DFT results

formula & system & functional & remark & result \\
\hline
hydrogen at an interstitial site near the junction of orthorhombic-phase Hf$_{0.5}$Zr$_{0.5}$O$_2$(100) and amorphous SiO$_2$ & 0.9 Å into the amorphous SiO2 from interface 1, bonded to 1 O at charge +1, bonded to 1 Si at charge -1, Fermi level at the VBM of orthorhombic Hf0.5Zr0.5O2, against H2 molecules & r2SCAN meta-GGA & one site in one model; not checked against measurements & E^f (q = +1) -2.91 eV; E^f (q = -1) 3.45 eV \\
AlH2Cp adsorbed on Al-terminated Al3Ta(110) & - & rev-vdW-DF2 & this method missed its lab check & formation energy (against AlH2Cp(g)) -2.50 eV; formation energy referenced to solid Al and gas-phase CH$_4$ and H$_2$ 4.08 eV \\